Computed values

Q: What does r2SCAN (Freysoldt) give for threefold oxygen vacancy next to the dopant in Sc-doped HfO$_{2}$ at Δμ(O) = −3.8 eV (remark: Fermi level 2 eV below the conduction edge)?
A: The energy of formation is 1.72 eV.